| formula | case | method | remark | transition-state energy relative to the separated reactants [eV] | reaction barrier from the adsorbed state [eV] | change in transition-state energy due to the inhibitor (inhibited − uninhibited, most favorable site on each) [eV] | energy of the adsorbed products relative to the separated reactants [eV] | net reaction energy with reactants and products at infinite separation [eV] |
|---|---|---|---|---|---|---|---|---|
| amorphous SiO2 with 4.1 OH per 100 Å² of surface | reaction O-H* + HfCp2Me2 → O-Hf(C5H5)2Me* + CH4 (HfCp2Me2 = bis(cyclopentadienyl)dimethylhafnium) at a full inhibitor layer of bis(dimethylamino)dimethylsilane (bound by SiMe2(NMe2)2 + H* → SiC4H12N* + C2H7N; 2.1 per nm²), simulation cell cross-section 1.45 nm² | r2SCAN+rVV10 | not checked against measurements; one patch of a glass that a learned potential made; the slab has a lower form | 0.63 | 1.47 | 1.37 | -1.05 | -1.62 |